Simulation summary

Task: estimate the ωB97X-D3(BJ) result for the gas-phase protolysis YCp3 + HI → YCp2I + CpH.
Answer: distance between the Y and C atoms of the reacting bond in the first reactant 2.64 Å, Y-C Mayer BO (reacting bond, reactant 1) 1.49, Hirshfeld stockholder charge of the first reactant's yttrium atom 0.56 e, H–I bond length (reacting bond, second reactant) 1.61 Å and Mayer's bond order for the reacting hydrogen-iodine bond in the second-listed reactant 0.99

Task: estimate the binary-encounter-Bethe (BEB) theory on G0W0 levels//ωB97X-D3(BJ) result for gaseous HfF2(OH)2 (name: difluorodihydroxohafnium) (remark: not checked against measurements).
Answer: total cross section for ionization by electron impact at 200 eV 9.06 Å², total cross section for ionization by electron impact at 500 eV 5.81 Å² and total cross section for ionization by electron impact at 1000 eV 3.65 Å²

Task: estimate the RPBE//rev-vdW-DF2 result for Ru(tmm)(CO)3(ads) → Ru(CO)3(ads) + tmm(ads) on H-precovered (11.8 per nm²) Ru(10-15) (1.69 nm² cell, tmm: trimethylenemethane) (remark: the clean surface's value is doubtful).
Answer: transition-state destabilisation relative to the clean surface, both energies referenced to the gas (positive = less stable) 2.54 eV

Q: What does PW6B95-D3(BJ)//ωB97X-D3(BJ) give for the homogeneous gas reaction in which RuHF4 and SiH4 swap ligands to yield RuH2F3 and SiH3F (remark: not checked against measurements; spin-contaminated)?
A: The H(TS) − H(separated reactants) at 298 K on the doublet (S = 1/2) surface is 89.9 kJ mol⁻¹.

Task: estimate the HSE result for boron at a substitutional site paired with tellurium at a substitutional site (BSi–TeSi) in Si (overall spin moment 0 μB when the defect charge is +1, 1 μB when it is 0) (remark: depends on the cell's size; such energies were too low in their lab check).
Answer: vertical emission energy for radiative electron capture at charge state +1 0.07 eV, vertical excitation energy from the defect level to the CBM, initial charge state 0 0.12 eV, Eem for hole capture at q = 0 (vertical, if radiative) 1.02 eV and vertical optical ionization energy, hole to the valence band, initial charge state +1 1.06 eV

Q: What does PBEsol ΔSCF on r²SCAN+rVV10 geometries give for an N atom (in C6H18N3Ti; bonded to 2 C and Ti) of the adsorbed product of the step O-H* + Ti(NMe2)4 → O-Ti(NMe2)3* + HNMe2 on hydroxylated bixbyite In2O3(111) surface with 3.4 bridging OH groups per nm² (coverage = 0.56/nm2) (remark: its lab check passed, but had no case like this; the product may have lower forms)?
A: The N 1s core-level binding energy (CLBE, from the surface's pre-adsorption vacuum level, aligned to one measured peak) is 402.72 eV.

Task: estimate the TASK on r²SCAN geometries result for rutile GeO2 (P42/mnm) with Zr on 6.25% of the Ge sites (2.2×10²¹ cm⁻³) (periodic array of neutral dopants, at the undoped r2SCAN lattice, no spin-orbit coupling) (remark: not checked against measurements).
Answer: conduction-band velocity normalised to the undoped value, after correction for supercell folding, at the energy to which one electron per dopant would fill the band 0.80, unfolded CB spectral weight at EF assuming 1 e⁻ per dopant 65 %, contribution of zirconium orbitals to the conduction band at the hypothetical Fermi surface for one electron per dopant 15 % and percentage contribution of the replaced atom to the undoped conduction band, at the level it would fill to if each dopant gave one electron 3.5 %

Q: What does ωB97X-D3(BJ) give for gaseous IrHCpCl?
A: The dipole moment is 5.72 D.

Task: estimate the HSE06 on r²SCAN geometries result for a Ga atom (bonded to 4 O; 3.13 Å from the defect) at an O vacancy (charge +2; the missing O was bonded to 1 Ga and 2 Zn; nearest metals Zn at 2.2 Å, Zn at 2.3 Å, Ga at 2.7 Å, Ga at 3.1 Å and Zn at 3.3 Å) in amorphous Ga-Zn oxide (Ga:Zn = 1:5) (remark: such values missed their lab check; a learned potential made the glass; includes a lasting rearrangement of the glass).
Answer: NQCC C_Q for Ga-71 -10.6 MHz

Task: estimate the BEEF-vdW on rescaled rev-vdW-DF2 geometries result for outward migration of chlorine at the Ni/Si-terminated (111) surface of NiSi (axes b < a < c, 1.3 Cl atoms/nm², from its most stable site 2.15 to 4.3 Å deep to that on the surface) (remark: not checked against measurements; a whole plane shifted sideways, so it may depend on the slab's size; metastable, as a structure with a displaced host atom lies over 1 eV lower; the saddle leads to a state with a displaced host atom).
Answer: zero-point-exclusive overall barrier height 0.00 eV

Task: estimate the DD-r²SCAN result for Mg on Zn's site next to N on O's site in InGaZnO4 (P2/m) (with its cations ordered, on the O site with 2 Ga + 2 Zn neighbours at a mean 2.03 Å, net spin 1 μB at charge 0 and 0 μB at charge -1) (remark: the pair isn't bound at some charges).
Answer: acceptor ionization energy (-/0) 2.78 eV and (-/0) thermodynamic transition level below the conduction band edge 1.30 eV

Q: What does r²SCAN+rVV10//rev-vdW-DF2 give for adsorbed Si2H6 on the Si-terminated tetragonal-phase WSi2(112) slab with a preadsorbed N(CH3)2 coverage of 4.0 nm⁻² (supercell area of 1.24 nm²) (remark: the same calculation in rev-vdW-DF2 missed its lab check on clean surfaces)?
A: The adsorption energy E_ads (negative = bound) is -0.35 eV and the adsorption energy relative to that on the clean surface (positive = destabilized) is 0.03 eV.

Q: What does HSE give for Hf on Ga's site next to Li on Ga's site in beta-Ga2O3 (C2/m) (charge +1, spin 1, on the Ga site with 4 O at a mean 1.84 Å and the Ga site with 6 O at a mean 2.00 Å, about C1 symmetry, nucleus: Ga with 6 O at 1.93 to 2.06 Å, 2.01 Å from the atom with the most spin) (remark: the isotropic part lacks core polarization)?
A: The Fermi contact term for ⁶⁹Ga is -33.2 MHz and the dipolar hyperfine coupling T(⁶⁹Ga) (A∥ = A_iso + 2T) is -0.45 MHz.

Q: What does r²SCAN give for an O atom (bonded to 1 In and 2 Ga; 3.56 Å from the defect) at interstitial H (charge -1; as H on metal; nearest metals Ga at 1.7 Å, In at 1.8 Å, Zn at 3.0 Å, In at 3.0 Å and Zn at 3.1 Å) in amorphous oxide with a metal composition of In:Ga:Zn = 2:1:2 (remark: such values missed their lab check; a learned potential made the glass; usually not the lowest form at this charge; includes a lasting rearrangement of the glass)?
A: The ¹⁷O quadrupole coupling constant (C_Q) is 5.48 MHz and the quadrupolar asymmetry parameter ηQ is 0.17.

Task: estimate the GGA-PBEsol result for randomly placed Si atoms on Co sites in Co2Si (Pnma) (6.2 per 100 lattice sites, or 9% of the Co sites, begun with parallel moments) (remark: any ferromagnetism of this host is weak, and may not be real).
Answer: mean absolute local magnetic moment 0.12 μ_B and highest absolute value of the atom-resolved magnetic moments mi 0.56 μ_B

Q: What does harmonic transition-state theory on r²SCAN+rVV10//rev-vdW-DF2 give for the elementary step CF3CHO* → CF3CO* + H* on N-covered Ir(111) with 3.9 preadsorbed N atoms per nm² (supercell area of 1.03 nm²) (remark: the same calculation in rev-vdW-DF2 missed its lab check on clean surfaces' barriers; any barrier to entering the layer is left out)?
A: The log10 of the unblocked reaction probability per gas-surface encounter at 300 °C (no blocking by the layer) is 0.0.